Computed values

* α-cristobalite SiO2(101) with 4.9 single silanols per nm², O atom (in C4H11HfO3; bonded to C and Hf; one of 2 alike) of the adsorbed product of the step O-Hf(OEt)3* + H2O → O-Hf(OH)(OEt)2* + EtOH (earlier: Hf(OEt)4 monomer binds at O-H and loses OEt as EtOH), coverage 0.61 per nm²: r²SCAN ΔSCF on r²SCAN+rVV10 geometries (remark: its lab check passed, but had no case like this; the product may have lower forms) O 1s core ionization energy (relative to the vacuum level of the surface with no adsorbate, calibrated using one experimental peak) 537.02 eV, O 1s binding energy shift relative to the substrate peak -0.96 eV, initial-state part of BE(O 1s) − BE(substrate O 1s) -0.48 eV, final-state contribution to the O 1s core-level shift relative to the substrate peak -0.48 eV
* amorphous InGaZnO4 with 6.9 OH per nm², surface O atom (bonded to 2 Zn, and to Zr of the adsorbate; accepting an H bond from O; 1.7 Å below the adsorbate-free surface's top heavy atom) beside intact adsorbed ZrCl4, coverage 0.86 per nm²: HSE06 ΔSCF on r²SCAN+rVV10 geometries (remark: its lab check passed, but had no case like this; one small patch, and a learned potential made the glass; the surface is metastable, as it has a lower form; a bond of the surface opens) O 1s core ionization energy (relative to the vacuum level of the surface with no adsorbate, calibrated using one experimental peak) 534.54 eV, O 1s binding energy shift relative to the substrate peak 0.01 eV
* clean Cu(111) surface, O atom (bonded to H and O) of intact adsorbed H2O2, adsorbed at a surface density of 1.14 × 10¹⁴ per cm²: PBEsol ΔSCF on r²SCAN+rVV10 geometries (remark: at best metastable, as a reacted form is lower) O 1s core-electron binding energy (CEBE) from EF on a scale anchored to one measured line 531.97 eV
* (2×2)-O_fcc/Ir(111) at θ_O = 0.25, surface O atom (bonded to Ir, and to S of the adsorbate; 0.8 Å above the adsorbate-free surface's top heavy atom) beside intact adsorbed SO2, adsorbed at a surface density of 0.98 × 10¹⁴ per cm²: RPBE ΔSCF on r²SCAN+rVV10 geometries (remark: a bond of the surface opens) O 1s core-electron binding energy (CEBE) from EF on a scale anchored to one measured line 530.46 eV
* ZrO2(-111) (monoclinic, hydroxylated, bridging OH at 4.5 nm⁻²), surface O atom (bonded to H and 3 Zr; donating an H bond to O; 1.3 Å below the adsorbate-free surface's top heavy atom) beside reacted tBuCOOH (split into C5H9O2 (on Zr) and H (on O)), adsorbed at a surface density of 0.75 × 10¹⁴ per cm²: r²SCAN ΔSCF on r²SCAN+rVV10 geometries (remark: its lab check passed, but had no case like this; other products may be lower) O 1s core ionization energy (relative to the vacuum level of the surface with no adsorbate, calibrated using one experimental peak) 536.14 eV, O 1s binding energy shift relative to the substrate peak 1.48 eV, initial-state part of BE(O 1s) − BE(substrate O 1s) 0.60 eV, final-state contribution to the O 1s core-level shift relative to the substrate peak 0.88 eV
* amorphous HfO2 with 6.7 OH groups/nm², surface O atom (bonded to 2 H and Hf; donating an H bond to O; 1.2 Å below the adsorbate-free surface's top heavy atom) beside intact adsorbed HF, adsorbed at a surface density of 0.84 × 10¹⁴ per cm²: PBEsol ΔSCF on r²SCAN+rVV10 geometries (remark: its lab check passed, but had no case like this; one small patch, and a learned potential made the glass; partly dissociated, with a bond stretched by over 18%; at best metastable, as a reacted form is lower) O 1s core ionization energy (relative to the vacuum level of the surface with no adsorbate, calibrated using one experimental peak) 536.03 eV, O 1s binding energy shift relative to the substrate peak 1.52 eV
* bare (100) face of TiN, O atom (bonded to N, and to Ti of the surface) of intact adsorbed N2O, adsorbed at a surface density of 0.86 × 10¹⁴ per cm²: PBEsol ΔSCF on r²SCAN+rVV10 geometries (remark: its lab check passed, but had no case like this; at best metastable, as a reacted form is lower) O 1s core-electron binding energy (CEBE) from EF on a scale anchored to one measured line 531.57 eV
* bare rutile GeO2(110), surface O atom (bonded to 2 Ge; level with the surface's top heavy atom; one of 6 alike): r²SCAN ΔSCF on r²SCAN+rVV10 geometries (remark: its lab check passed, but had no case like this) O 1s core-electron binding energy (CEBE) relative to vacuum after calibration to a single measured line 536.50 eV, O 1s binding energy shift relative to the substrate peak -1.50 eV, initial-state part of BE(O 1s) − BE(substrate O 1s) -1.75 eV, final-state contribution to the O 1s core-level shift relative to the substrate peak 0.25 eV
* clean Co(0001) surface, O atom (in MoO2; bonded to Mo, and to 3 Co of the surface) of the adsorbed product of the step MoO2Cl* → MoO2* + Cl* (earlier: MoO2Cl2 dissociates at its bond to Cl), adsorbed at a surface density of 1.19 × 10¹⁴ per cm²: PBEsol ΔSCF on r²SCAN+rVV10 geometries (remark: its lab check passed, but had no case like this; the product may have lower forms) O 1s core-electron binding energy (CEBE) from EF on a scale anchored to one measured line 530.70 eV
* W(110)/m-HfO2(010)/W(110) MIM structure with 5.6 added oxygen atoms per nm², O atom (bonded to 4 Hf at 2.06 to 2.57 Å; 4.3 Å into the monoclinic HfO2(010) from the electrode's outer plane) in a stack: PBEsol ΔSCF on r²SCAN geometries (remark: atoms' shifts narrowly missed their lab check; one small model of the interface; the oxide's binding energies are probably too high) BE(O 1s) from the Fermi level after calibration against a single measured line 531.20 eV
* clean Ru(0001) surface, O atom (bonded to C, and to Ru of the surface; accepting an H bond from O) of intact adsorbed acetylacetone (enol), adsorbed at a surface density of 0.99 × 10¹⁴ per cm²: PBEsol ΔSCF on r²SCAN+rVV10 geometries (remark: its lab check passed, but had no case like this) O 1s core-electron binding energy (CEBE) from EF on a scale anchored to one measured line 531.28 eV
* bare (010) surface of NiSi (space group Pnma, b < a and b < c), O atom (bonded to C, and to Si of the surface; accepting an H bond from O) of intact adsorbed acetylacetone (enol), adsorbed at a surface density of 0.89 × 10¹⁴ per cm²: RPBE ΔSCF on r²SCAN+rVV10 geometries (remark: its lab check passed, but had no case like this; the thin slab distorts; the surface is metastable, as it has a lower form) O 1s core-electron binding energy (CEBE) from EF on a scale anchored to one measured line 532.31 eV
* Si0.5Ge0.5(100)-(2×1), with one H on each dimer atom, O atom (in ClMoO2; bonded to Mo; one of 2 alike) of the adsorbed product of the step Si-H* + MoO2Cl2 → Si-MoO2Cl* + HCl, coverage 0.82 per nm²: PBEsol ΔSCF on r²SCAN+rVV10 geometries (remark: its lab check passed, but had no case like this; one random arrangement of the alloy; the product may have lower forms; less sure, as electrons probably drifted into a level that the hole pulls down) O 1s core ionization energy (relative to the vacuum level of the surface with no adsorbate, calibrated using one experimental peak) 535.15 eV
* clean Pt(111) surface, O atom (in C5MoO5; bonded to C; O-C 1.14 Å; one of 2 alike) of the adsorbed product of the step Mo(CO)6 → Mo(CO)5* + CO*, adsorbed at a surface density of 0.94 × 10¹⁴ per cm²: PBEsol ΔSCF on r²SCAN+rVV10 geometries (remark: its lab check passed, but had no case like this; the program warned about the relaxation's electronic state; the product may have lower forms) O 1s core-electron binding energy (CEBE) from EF on a scale anchored to one measured line 532.04 eV
* amorphous Al2O3 with 7.2 OH per nm², O atom (in CHO2; bonded to C, and to Al of the surface) of reacted HCOOH (split into CHO2 (on Al) and H (on O)), coverage 0.90 per nm²: HSE06 ΔSCF on r²SCAN+rVV10 geometries (remark: one small patch, and a learned potential made the glass; the surface is metastable, as it has a lower form; other products may be lower) O 1s core ionization energy (relative to the vacuum level of the surface with no adsorbate, calibrated using one experimental peak) 537.74 eV, O 1s binding energy shift relative to the substrate peak 1.75 eV
* clean (100) surface of silicon with p(2×2) ordering of buckled dimers, O atom (bonded to S, and to Si of the surface) of intact adsorbed SOCl2, adsorbed at a surface density of 0.85 × 10¹⁴ per cm²: r²SCAN ΔSCF on r²SCAN+rVV10 geometries (remark: its lab check passed, but had no case like this; at best metastable, as a reacted form is lower; a bond of the surface opens; less sure, as electrons probably drifted into a level that the hole pulls down) O 1s core ionization energy (relative to the vacuum level of the surface with no adsorbate, calibrated using one experimental peak) 537.25 eV
* 4H-SiC(0001) with each outermost Si capped by one OH, surface O atom (bonded to H and Si, and to Hf of the adsorbate; donating an H bond to O; level with the adsorbate-free surface's top heavy atom; one of 3 alike) beside intact adsorbed HfI4, adsorbed at a surface density of 1.02 × 10¹⁴ per cm²: PBEsol ΔSCF on r²SCAN+rVV10 geometries (remark: its lab check passed, but had no case like this; an idealized termination) O 1s core ionization energy (relative to the vacuum level of the surface with no adsorbate, calibrated using one experimental peak) 537.18 eV
* Mo(110) surface with a 1/2 ML (2×1) oxygen overlayer in threefold sites, surface O atom (bonded to 3 Mo, and to Al of the adsorbate; 0.2 Å above the adsorbate-free surface's top heavy atom; one of 2 alike) beside reacted AlMe2Cl (split into CH3AlCl (on Mo and O) and CH3 (on Mo)), adsorbed at a surface density of 0.89 × 10¹⁴ per cm²: RPBE ΔSCF on r²SCAN+rVV10 geometries (remark: its lab check passed, but had no case like this; other products may be lower) O 1s core-electron binding energy (CEBE) from EF on a scale anchored to one measured line 530.95 eV
* OH-terminated β-Ga2O3(010) with 5.8 terminal and 5.8 bridging hydroxyls per nm², surface O atom (bonded to H and Ga, and to Hf of the adsorbate; 0.3 Å below the adsorbate-free surface's top heavy atom; one of 2 alike) beside the adsorbed product of the step O-H* + HfCl4 → O-HfCl3* + HCl, adsorbed at a surface density of 0.73 × 10¹⁴ per cm²: r²SCAN ΔSCF on r²SCAN+rVV10 geometries (remark: its lab check passed, but had no case like this; the product may have lower forms) O 1s core ionization energy (relative to the vacuum level of the surface with no adsorbate, calibrated using one experimental peak) 537.58 eV, O 1s binding energy shift relative to the substrate peak 1.84 eV, initial-state part of BE(O 1s) − BE(substrate O 1s) 0.97 eV, final-state contribution to the O 1s core-level shift relative to the substrate peak 0.87 eV
* AlN(0001), with NH2 on three in four of the top Al atoms and NH3 on the rest, O atom (bonded to Mo; accepting an H bond from N; one of 2 alike) of intact adsorbed MoO2Cl2, coverage 1.00 per nm²: HSE06 ΔSCF on r²SCAN+rVV10 geometries (remark: its lab check passed, but had no case like this; the slab has an unscreened polarization field; the slab's own field lowers the top's lines by roughly 0.55 eV against the substrate's; less sure, as electrons probably drifted into a level that the hole pulls down) O 1s core ionization energy (relative to the vacuum level of the surface with no adsorbate, calibrated using one experimental peak) 535.35 eV
* amorphous HfO2 film with TaN(001) top and bottom electrodes and 4.8 × 10¹⁴ cm⁻² of extra oxygen, O atom (bonded to 1 Ta at 1.88 Å and 1 Hf at 2.04 Å with an angle of 109°; 1.8 Å into the amorphous HfO2 from the electrode's outer plane) in a stack: r²SCAN ΔSCF (remark: atoms' shifts narrowly missed their lab check; one small model of the interface; the stack has a lower, rebuilt form; the oxide's binding energies are probably too high) BE(O 1s) from the Fermi level after calibration against a single measured line 529.95 eV